ωB97M-V//r²SCAN+rVV10 predicts that the reaction OH* + PhPO3H2 → C6H6O3P* + H2O (PhPO3H2 = phenylphosphonic acid) on amorphous Al2O3 with 7.2 OH per nm² (1.11 nm² cell) (remark: r2SCAN+rVV10 missed its lab check on barriers; one patch of a glass that a learned potential made; the slab has a lower form) has a ΔETS (vs. separated reactants) of -2.09 eV.

r²SCAN+rVV10 predicts that the reaction [C5H7O2]* + Hf(OtBu)4 → OtBu* + [C5H7O2]Hf(OtBu)3* (Hf(OtBu)4 = tetrakis(tert-butoxo)hafnium) at a full inhibitor layer of acetylacetone (enol) (bound by Hacac + OH* → C5H7O2* + H2O; 3.3 per nm²), less one molecule per cell, on a-HfO2 slab with 6.7 surface OH per nm² (simulation cell cross-section 1.19 nm²) (remark: not checked against measurements; an unconfirmed saddle; one patch of a glass that a learned potential made) has a ΔETS (vs. separated reactants) of 0.93 eV.